Computed values

With r2SCAN+rVV10 on r2SCAN geometries, we obtain for cleavage through a sheet of Y on Rh sites in the (111) plane of Rh (Fm-3m) (4.0 Y per nm² or 1 per 4 primitive cells of the plane, neutral cell, cut between atomic planes 2.19 Å apart) (remark: not checked against measurements; r2SCAN probably overstates the clean faces' magnetism) a change in unrelaxed cleavage energy per Y atom with respect to the pristine crystal of -0.77 eV, a peak cohesive stress in unrelaxed cleavage, approximated by the stress at r2SCAN's peak-stress opening of 31.4 GPa and a relative change in peak traction compared with the pure crystal, estimated at the r2SCAN peak opening of -15.4 %.